Bismuth diffusion by exchange with a vacancy in ditantalum nitride [P$\bar{3}$1m] (Ta-site substitutional–vacancy pair, vacancy also on the Ta site) was studied in r2SCAN meta-GGA, where its Bader charge of Bi (at the transition state) equals 0.09 e, its magnetic moment of Bi (at the transition state) equals 0 μB, its relaxation volume (at the transition state) equals 8.0 Å³, its shortest Bi-N distance (at the transition state) equals 2.34 Å and its shortest Bi-Ta distance (at the transition state) equals 2.86 Å. Within DD-PBE0 on HSE06 geometries, the nitrogen–carbon complex (N$_{O}$–C$_{O}$) in HZO [Pc] (polar orthorhombic phase, Hf and Zr in alternate (001) planes, charge 0, spin 1/2, on the O site with 2 Hf and 2 Zr at a mean 2.19 Å and the O site with 2 Hf and 2 Zr at a mean 2.19 Å, about C1 symmetry, nucleus: N with 1 C at 1.43 Å, 2 Zr at 2.15 to 2.17 Å and 2 Hf at 2.41 to 2.56 Å, part of the defect, 1.43 Å from the atom with the most spin) (remark: the sign means little, as η is near 1) is found to have a quadrupole coupling eQVzz/h of ¹⁴N of -2.55 MHz. An added O atom (bonded to 2 Al at 1.86 to 1.91 Å and 1 Ti at 1.97 Å; 1.9 Å into the amorphous Al2O3 from the electrode's outer plane) at interstitial O (1.9 Å into the amorphous Al2O3 from the electrode's outer plane) in a stack of TiN(001)/a-Al$_{2}$O$_{3}$/TiN(001) MIM structure was studied in PBEsol ΔSCF on r2SCAN geometries (remark: atoms' shifts narrowly missed their lab check; one small model of the interface; the stack has a lower, rebuilt form; includes a wider rearrangement of the stack; the shift's zero is unsure by a few tenths of an eV), where its core-level O 1s binding-energy shift (relative to the mean line 3 to 5.5 Å from the metal in the amorphous Al2O3 without the defect) equals -1.98 eV, its initial-state part of the O 1s shift (relative to the mean line 3 to 5.5 Å from the metal in the amorphous Al2O3 without the defect) equals -0.90 eV and its final-state (screening) part of the O 1s shift (relative to the mean line 3 to 5.5 Å from the metal in the amorphous Al2O3 without the defect) equals -1.08 eV. H on P's site in InAl3P4 [P-43m] (an ordered alloy) was studied in HSE06 hybrid DFT (remark: a charge may not be stable), where its lowest stable charge equals -2 e. CH$_{2}$OH on Rh(111) with 1.3 hfac nm⁻² preadsorbed (1.57 nm² cell, hfac: hexafluoroacetylacetonate) was studied in rev-vdW-DF2 (remark: this method missed its lab check on clean surfaces), where its formation energy (against CH4(g), H2O(g) and H2(g)) equals 0.56 eV. Within r2SCAN ΔSCF on r2SCAN+rVV10 geometries, a Zr atom (in Cl3Zr; bonded to 3 Cl, and to 2 O of the surface) of reacted ZrCl4 (split into Cl3HOZr (with OH from the slab, on O) and Cl (on Ge)) on OH/H-terminated Ge(100)-(2×1) (one of each per dimer, all OH on the same side of the dimer row) (coverage = 0.78/nm2) (remark: not checked against measurements; other products may be lower; less sure, as electrons probably drifted into a level that the hole pulls down; less sure for a transition metal in a compound) is found to have a core-level Zr 3d5/2 binding-energy shift (relative to Zr bonded to 4 Cl in gaseous ZrCl4) of -2.51 eV and a final-state (screening) part of the Zr 3d5/2 shift (relative to Zr bonded to 4 Cl in gaseous ZrCl4) of -1.40 eV. O on As's site next to S on As's site in zinc-blende GaAs [F-43m] (charge +1, spin 1/2, about Cs symmetry, nucleus: S with 4 Ga at 2.44 to 2.50 Å, part of the defect, 2.5 Å from the atom with the most spin) was studied in DD-PBE0 on HSE06 geometries (remark: this charge is never the stable one), where its quadrupole coupling eQVzz/h of ³³S equals 2.57 MHz and its net spin on the atom (in its Voronoi cell) equals 0.060 electrons. An O atom (bonded to 1 In and 2 Ga; 3.08 Å from the defect) at an O vacancy (charge +2; the missing O was bonded to 3 Ga; nearest metals Ga at 2.3 Å, Ga at 2.3 Å, Ga at 2.9 Å, Zn at 3.0 Å and Ga at 3.0 Å) in amorphous In-Ga-Zn oxide (In:Ga:Zn = 1:4:1) was studied in LAK on r2SCAN geometries (remark: such values missed their lab check; a learned potential made the glass; includes a lasting rearrangement of the glass), where its quadrupole coupling C_Q of ¹⁷O equals 5.48 MHz. Tin diffusion by exchange with a vacancy in niobium carbide [Fm$\bar{3}$m] (C-site substitutional–vacancy pair, vacancy also on the C site) was studied in r2SCAN meta-GGA (remark: this method missed its lab check), where its activation energy of diffusion at a fixed vacancy concentration equals 2.84 eV. Within LAK on r2SCAN geometries, a Ga atom (bonded to 4 O; to 5 O without the defect; 3.69 Å from the defect) at an O vacancy (charge +2; the missing O was bonded to 1 In and 2 Ga; nearest metals Ga at 2.5 Å, In at 2.7 Å, In at 3.4 Å, Ga at 3.6 Å and Ga at 3.7 Å) in amorphous In-Ga mixed oxide with a molar In-to-Ga ratio of 1:5 (remark: such values missed their lab check; a learned potential made the glass; includes a lasting rearrangement of the glass) is found to have a quadrupole coupling C_Q of ⁷¹Ga of -26.5 MHz. Within HSE06 ΔSCF on r2SCAN+rVV10 geometries, an O atom (in C9H21O3Ti; bonded to C and Ti; accepting an H bond from O; one of 3 alike) of the adsorbed product of the step O-H* + Ti(OiPr)4 → O-Ti(OiPr)3* + iPrOH on amorphous Ta$_{2}$O$_{5}$ with 4.7 OH groups/nm² (coverage = 0.79/nm2) (remark: not checked against measurements; one small patch, and a learned potential made the glass; the surface is metastable, as it has a lower form; the product may have lower forms) is found to have a core-level O 1s binding-energy shift (relative to O bonded to C and Ti in gaseous Ti(OiPr)4) of -0.59 eV. Cl_S substitutional defect at a 30° Shockley partial with S core in zinc sulfide [F$\bar{4}$3m] (Burgers vector 1/6⟨112⟩, line along ⟨110⟩, glide plane (111), core structure: glide set, unreconstructed, one defect per 15.2 Å of line) was studied in HSE06 on r2SCAN geometries (remark: not checked against measurements), where its most stable charge state (at the core, Fermi level at mid-gap) equals 1 e and its most stable charge state (in the bulk, Fermi level at mid-gap) equals 1 e. P42/nmc tetragonal ZrO$_{2}$ containing 12.5% scandium and 6.25% molybdenum on the metal sites (zero external stress, random alloy modelled by one Zr$_{26}$Sc$_{4}$Mo$_{2}$O$_{64}$ SQS) was studied in r2SCAN+rVV10, where its volume per cation site equals 33.44 Å³. Within DD-RSH-CAM, an iridium-on-aluminum substitution in Al$_{2}$SbAs [P$\bar{4}$m2] (ordered phase of the alloy) is found to have an emission width at 300 K (electron capture at charge +1) of 0.24 eV. Within r2SCAN meta-GGA, the carbon–aluminum complex (C$_{Si}$–Al$_{Si}$) in beta-silicon nitride [P6$_{3}$/m] (spin state with total moment 1 μB for defect charge 0 and 0 μB for defect charge -1, metastable form of the defect at charge 0) (remark: this method missed its lab check) is found to have a transition level above valence band (0/-1) of 0.36 eV and a transition level below conduction band (0/-1) of 4.63 eV. gaseous ZnMe2 (name: dimethylzinc) was studied in binary-encounter-Bethe (BEB) theory on G0W0 levels//ωB97X-D3(BJ) (remark: not checked against measurements), where its electron-impact ionization rate coefficient (Maxwellian electrons, kT = 2 eV) equals 2.4e-16 m³/s, its electron-impact ionization rate coefficient (Maxwellian electrons, kT = 3 eV) equals 2e-15 m³/s, its electron-impact ionization rate coefficient (Maxwellian electrons, kT = 5 eV) equals 1.3e-14 m³/s and its electron-impact ionization rate coefficient (Maxwellian electrons, kT = 10 eV) equals 6.7e-14 m³/s.